According to DFT-PBEsol, β-molybdenum digermanide (-0.8% uniaxial strain parallel to [110]) has an average DOS within approximately ±0.2 eV of the Fermi level of 0.240 states/eV per atom, an average Fermi velocity of 4.014 10⁵ m/s, an E(ε) − E(0) of 1.178 meV/atom and a uniaxial normal stress (compression negative) of -3.047 GPa.
According to DFT (LDA), Ti2WAl2 in C2/m (at 15 GPa) has an average DOS within approximately ±0.2 eV of the Fermi level of 0.661 states/eV per atom.
At the MS0 level, InMoOF2 in P4/mmm shows an average DOS within approximately ±0.2 eV of the Fermi level of 0.485 states/eV per atom.
According to BEEF-vdW, Rh3ScZr2 in Immm (fixed Zr2TiRh3 cell) has an average DOS within approximately ±0.2 eV of the Fermi level of 0.624 states/eV per atom.
At the DFT (LDA) level, RuCaSr2O6 in I4/m shows an average DOS within approximately ±0.2 eV of the Fermi level of 0.508 states/eV per atom, a near-EF spin polarization of 51.58 % and a maximum spin magnetic moment on a single atom of 0.867 μ_B.
According to DFT (LDA), Ni4AgPtFe2 in P4/mmm has an average DOS within approximately ±0.2 eV of the Fermi level of 1.024 states/eV per atom, a near-EF spin polarization of -69.71 %, a VRH shear modulus G of 97.43 GPa, a Young's modulus (Voigt–Reuss–Hill average) of 256.2 GPa, a C11 of 317.0 GPa and a C12 of 180.3 GPa.
At the DFT-HSE06 level, Ga2PdPt3Y2 in P3m1 shows an average DOS within approximately ±0.2 eV of the Fermi level of 0.403 states/eV per atom, a VRH shear modulus G of 43.82 GPa, a Young's modulus (Voigt–Reuss–Hill average) of 118.2 GPa, a C11 of 198.3 GPa, a C12 of 121.9 GPa and a C13 of 87.32 GPa.
At the DFT-PBEsol level, Cd2OSe in P4/nmm (on the lattice of Ca2OSe) shows an average DOS within approximately ±0.2 eV of the Fermi level of 0.204 states/eV per atom.
According to DFT-r2SCAN, CuIrBa2O6 in I4/m (remark: doubtful) has an average DOS within approximately ±0.2 eV of the Fermi level of 0.404 states/eV per atom and a maximum spin magnetic moment on a single atom of 1.464 μ_B.
According to vdW-DF2, Al4CuScGe2 in R-3m ([0001], [11-20] shear strain component = +1.2%) has an average DOS within approximately ±0.2 eV of the Fermi level of 0.208 states/eV per atom.
At the LAK level, Pt3Se4 in R-3m (at 1 GPa) shows an average DOS within approximately ±0.2 eV of the Fermi level of 0.299 states/eV per atom.
According to optPBE-vdW, ordered LuW0.5Mo0.5 in P4mm ((100) in-plane biaxial strain of -2%) has an average DOS within approximately ±0.2 eV of the Fermi level of 0.815 states/eV per atom and an average Fermi velocity of 3.446 10⁵ m/s.